Crystal & Symmetry & Functional & Result \\
\hline
trigonal CrSnAsO$_{6}$ & No. 163 & r2SCAN+U & largest site-resolved magnetic moment 2.38 Bohr magnetons; saturation magnetization 0.00 T; energy of the lowest non-ferromagnetic order relative to the ferromagnetic state -6 meV per magnetic atom \\
AuBe5-type HfNi$_{5}$ & - & r²SCAN & largest site-resolved magnetic moment 0.66 Bohr magnetons; saturation magnetization 0.24 T; absolute DOS spin polarization at E$_{F}$ 59 %; energy of the lowest non-ferromagnetic order relative to the ferromagnetic state 57 meV per magnetic atom \\